compound & symmetry & functional & result \\
\hline
Cs₈As₂Se & Immm & r²SCAN+rVV10 & V/N 43.1 Å³ per atom \\
Y₄InCBi & Cmcm & r2SCAN meta-GGA & average Bader volume per Y atom 17.7 Å^3; average Bader volume per In atom 48.4 Å^3; average Bader volume per C atom 18.7 Å^3; average Bader volume per Bi atom 48.1 Å^3 \\
Cu₃SnO₄ & I4̄2m & r²SCAN+U & plasma frequency 0.78 eV; square root of the mean-square Fermi velocity 1.31 ×10⁵ m/s; ρ_0λ product 130 ×10⁻¹⁶ Ω m²; lowest Drude plasma frequency 0.62 eV; highest plasma frequency ω_p in any direction 0.84 eV; resistivity × MFP along the best axis 109 ×10⁻¹⁶ Ω m² \\
C₇H₅ClN₂O & P2₁/c & HSE06 hybrid DFT & calculated bandgap 4.17 eV \\
Li2O & P42/mnm & r2SCAN meta-GGA & Li–O nearest-neighbor distance 1.89 Å \\
MnSn₂SbS₅ & Cmc2₁ & r²SCAN+rVV10 & Sb quadrupolar coupling magnitude 59.0 MHz; frequency of the uppermost Sb NQR line 17.1 MHz \\
CuMoO4 & P21/c & r2SCAN meta-GGA & n-type DOS effective mass 9.2 m₀; 300 K effective density of conduction-band states N_C 7e+20 cm^-3; energy difference from the first conduction band to the next with the same spin 0.00 eV; hole effective mass m_p* 13 m₀; m_dh* 12 m₀; VB effective density of states at 300 K 1.1e+21 cm^-3 \\
TlYP₂S₆ & P2₁ & r2SCAN meta-GGA & effective mass of holes at 3° to the a-axis 0.60 m₀; hole effective mass along b 3.7 m₀; m_h* (3° from c*) 12 m₀ \\